First-principles data

compound; symmetry; system; functional; DOS near EF (about ±0.2 eV) [states/eV per atom]
AuPt5; P4/mmm; pressurized to 5 GPa; TM; 1.429
Ag3Cu3Mo2; Amm2; in the Mo2Ru3Ag3 lattice; r2SCAN meta-GGA; 0.893